Calculated properties

According to PBEsol, the band of the N-N stretch of NH2 bonded to Hf and N (mixed with the wag of NH2 bonded to Hf and N; one mode per cell) at the reacting site after the step O-HfCl3* + N2H4 → O-HfCl2(NHNH2)* + HCl (earlier: HfCl4 binds at O-H and loses Cl as HCl) on (101)-oriented alpha-cristobalite SiO2 with 4.9 Q3 Si-OH surface sites per nm² (A_cell = 1.6 nm²) (remark: the product may have lower forms) has an avg. bond length (stretching bonds) of 1.436 Å.
According to rev-vdW-DF2, the band of the antisymmetric P-H stretch of PH2 bonded to Ge (one mode per cell) at the reacting site after the step PH3(g) → PH2* + H* (at the two atoms of one dimer (bare Ge and bare Ge)) on clean Si(001)-2×1 (2.4 nm² cell) (remark: the product may have lower forms) has an avg. bond length (stretching bonds) of 1.437 Å.